First-principles data

Compound, Space group, expt., Theory, Remark, Result
VMnPd14, #123, -, DFT (r2SCAN), -, "electrons per atom (filled shells, V 3d) 3.6; band centre from the Fermi level (filled shells, V 3d) -2.11 eV; electrons per atom (filled shells, Mn 3d) 5.4; band centre from the Fermi level (filled shells, Mn 3d) -2.90 eV; electrons per atom (filled shells, Pd 4d) 9.3; band centre from the Fermi level (filled shells, Pd 4d) -2.68 eV"
tavorite-type Fe(SO4)F, #2, -, r²SCAN+U, -, nearest neighbours (S–O) 1.47 Å; nearest neighbours (Fe–F) 1.93 Å
K2BaNpO5, #71, -, DFT (r2SCAN), -, nearest neighbours (Np–O) 2.02 Å; nearest neighbours (K–O) 2.66 Å; nearest neighbours (Ba–O) 2.99 Å
Ru2VGa, #123, -, DFT (r2SCAN), -, shear modulus 118 GPa; Young's modulus 306 GPa; Poisson ratio 0.30; density 10 g/cm³; hydrostatic bulk modulus 252 GPa; universal anisotropy index 0.05
ordered Hf0.75Ti0.25C, #221, -, DFT (r2SCAN), -, elastic constant (C11) 516 GPa; elastic constant (C12) 110 GPa; elastic constant (C44) 184 GPa
CuIn5S8, #5, -, DFT (r2SCAN), -, mean Bader basin volume (Cu) 14.4 Å³; mean Bader basin volume (In) 19.0 Å³; mean Bader basin volume (S) 29.9 Å³
CuAuZn6, #2, -, DFT (r2SCAN), -, wavelength (dip in reflectance) 570 nm; reflectance (dip in reflectance) 64 %
cinnabar-type HgSe, -, HgSe (F-43m): band gap = 0.0 eV (zero-gap material), hybrid DFT (HSE06), -, computed least direct gap 1.49 eV; computed band gap with spin-orbit coupling 1.40 eV; computed least direct gap with spin-orbit coupling 1.42 eV
Hf4Bi3Te, #59, -, r²SCAN+rVV10, -, "electrons per atom (filled shells, Te 5s) 1.7; band centre from the Fermi level (filled shells, Te 5s) -12.11 eV; electrons per atom (filled shells, Te 5p) 4.2; band centre from the Fermi level (filled shells, Te 5p) -3.86 eV"
SrNi2S4, #11, -, DFT (r2SCAN), -, mean Bader basin volume (Sr) 18.8 Å³; mean Bader basin volume (Ni) 13.3 Å³; mean Bader basin volume (S) 22.2 Å³
ErSi2, #63, -, DFT (r2SCAN), -, colour CIELAB (L*) 74; colour CIELAB (a*) 3; colour CIELAB (b*) 1; colour CIELAB (C*) 3
Rb2Gd4Ag4S9, #12, -, DFT (r2SCAN), -, volume 24.4 Å³/atom
Cs3Dy2YS6, #12, -, r²SCAN+rVV10 shifted to the HSE06 gap, 4f levels left out, onset of direct absorption at 1 per μm 3.61 eV; computed onset above band gap 0.59 eV; onset of direct absorption at 10 per μm 3.76 eV; direct absorption at 589 nm 0.00 per μm; efficiency of an ideal solar cell 0.5 μm thick by direct absorption 0.7 %
NaCu2HgF8, #97, -, DFT (r2SCAN), -, mean Bader charge (Na) 0.92 e; mean Bader charge (Cu) 1.49 e; mean Bader charge (Hg) 1.42 e; mean Bader charge (F) -0.66 e
CuCoGaF6, #163, -, r²SCAN+U, -, mean spins with what they induce (Co) 3 μB
KTlCuCl3, #63, -, r²SCAN+rVV10, -, "electrons per atom (filled shells, K 3p) 6.0; band centre from the valence band top (filled shells, K 3p) -13.57 eV; electrons per atom (filled shells, Tl 6s) 1.9; band centre from the valence band top (filled shells, Tl 6s) -4.82 eV; electrons per atom (filled shells, Tl 6p) 0.9; electrons per atom (filled shells, Cu 3d) 9.8"
Fr2CrI4, #139, -, r²SCAN+U+rVV10, -, site moments (Cr) 3.84 μB
BaYGa, #129, -, DFT (r2SCAN), -, states at the Fermi level 0.21 per eV per atom
Ta2WRu, #225, -, DFT (r2SCAN), -, nearest neighbours (Ta–Ru) 2.76 Å; nearest neighbours (Ta–W) 2.76 Å
CmCoH4, #63, -, DFT (r2SCAN), -, distance to the next valence band of its spin 0.91 eV
Mn2MoGa, #123, -, DFT (r2SCAN), -, wavelength (dip in reflectance) 660 nm; reflectance (dip in reflectance) 45 %
LaScAu4Al2, #166, -, DFT (r2SCAN), -, mean Bader charge (La) 1.66 e; mean Bader charge (Sc) 1.65 e; mean Bader charge (Au) -1.57 e; mean Bader charge (Al) 1.48 e
Hf3Ti2In, #65, -, DFT (r2SCAN), -, field gradient Vzz (Ti) 0.54 ×10²¹ V/m²; field gradient's asymmetry (Ti) 0.70; quadrupole coupling size (Ti) 3.23 MHz; highest NQR line (Ti) 0.656 MHz; field gradient Vzz (In) 2.63 ×10²¹ V/m²; field gradient's asymmetry (In) 0.48
YBiIrO6, P-31c, -, DFT (r2SCAN), -, gap slope with pressure -49.9 meV/GPa; computed gap slope with log volume 5.37 eV; computed least direct gap slope with log volume 5.95 eV; log moment slope with log volume 0.95; hydrostatic bulk modulus 108 GPa
WPt12In3, #123, -, DFT (r2SCAN), -, nearest neighbours (Pt–Pt) 2.73 Å; nearest neighbours (W–Pt) 2.73 Å; nearest neighbours (Pt–In) 2.80 Å
YTa6Sn6, #191, -, DFT (r2SCAN), -, elastic constant (C11) 275 GPa; elastic constant (C12) 89.2 GPa; elastic constant (C13) 64.4 GPa; elastic constant (C33) 260 GPa; elastic constant (C44) 79.7 GPa
BiZr2O2, #139, -, DFT (r2SCAN), -, resistivity times mean free path along worst axis 58.7 ×10⁻¹⁶ Ω m²
Ca2CrO4, C2, -, r²SCAN+U, -, formation energy -2.83 eV/atom
Pt2InSb, #187, -, DFT (r2SCAN), -, mean Bader charge (Pt) -0.81 e; mean Bader charge (In) 0.92 e; mean Bader charge (Sb) 0.70 e
Sr2BiTaO6, #12, -, DFT (r2SCAN), -, elastic constant (C11) 236 GPa; elastic constant (C12) 66.8 GPa; elastic constant (C13) 108 GPa; elastic constant (C22) 216 GPa; elastic constant (C23) 116 GPa; elastic constant (C33) 233 GPa
Ag3In(AsO4)2, C2/m, -, DFT (r2SCAN), -, mean Bader basin volume (Ag) 18.7 Å³; mean Bader basin volume (In) 11.4 Å³; mean Bader basin volume (As) 7.5 Å³; mean Bader basin volume (O) 13.2 Å³
ordered Hf0.5Zr0.5Ni2Al, #187, -, DFT (r2SCAN), -, quadrupole coupling size (Zr) 29.1 MHz; highest NQR line (Zr) 8.72 MHz; field gradient Vzz (Al) 3.91 ×10²¹ V/m²; field gradient's asymmetry (Al) 0.00; quadrupole coupling size (Al) 13.9 MHz; highest NQR line (Al) 4.16 MHz